Simulation summary

Crystal, Space group, Case, Method, Remark, Magnetic moment [μ_B/atom]
rubidium nickel tribromide(11-20) surface, P63/mmc, 7.2 Å film, DFT (PBEsol), not the ground state, 0.40
Ti2MnTe6, C2/m, -, DFT (LDA), -, 0.36
manganese aluminum(100) surface, Pmma, 21.3 Å film, DFT (r2SCAN), -, 1.48
GdPt2Ge2, P4/nmm, -, DFT (PBEsol), -, 1.41
TaV4S8, C2/m, -, AM05, -, 0.35
Li4IrO4, I4/m, -, r²SCAN+D3(BJ)-ATM, not the ground state, 0.33
CoAl3(11-20) surface, P-3m1, 8.4 Å film, DFT (r2SCAN), -, 0.24
cobalt monosilicide, R-3m, -, DFT (LDA), -, 0.15
Zr4CrZn3(110) surface, P4/mmm, 6.9 Å film, DFT (r2SCAN), doubtful, 0.51
Na2MnBr2Cl2, Pmm2, -, DFT (r2SCAN), -, 0.71
Fe2Pt2Pd5(100) surface, C2/m, 8.2 Å film, DFT (r2SCAN), -, 1.06
Zr3FeCo2Ga3, P-62m, -, DFT (PBEsol), -, 0.07